{"compound": "Ca2CN2BrI", "space_group": "Cm", "method": "HSE06+BSE", "refractive index n at 589 nm with electron-hole interaction": 2.064}
{"compound": "PbSbO2I", "space_group": "Cmcm", "method": "G0W0+BSE", "refractive index n at 589 nm with electron-hole interaction": 2.723}
{"compound": "AlB2N3", "space_group": "Imm2", "system": "at 8 GPa", "method": "HSE06+BSE", "refractive index n at 589 nm with electron-hole interaction": 2.216}
{"compound": "SnGeSiO6", "space_group": "P312", "method": "G0W0+BSE", "refractive index n at 589 nm with electron-hole interaction": 1.950}
{"compound": "ordered Mg0.25Zn0.75O", "space_group": "Amm2", "method": "HSE06+BSE", "refractive index n at 589 nm with electron-hole interaction": 2.047}
{"compound": "BaAl2S4", "space_group": "I422", "method": "HSE06+BSE", "refractive index n at 589 nm with electron-hole interaction": 2.317}
{"compound": "FrHO", "space_group": "Cmc2_1", "method": "HSE06+BSE", "refractive index n at 589 nm with electron-hole interaction": 1.857}
{"compound": "GaAlN2", "space_group": "P3m1", "method": "HSE06+BSE", "refractive index n at 589 nm with electron-hole interaction": 2.374}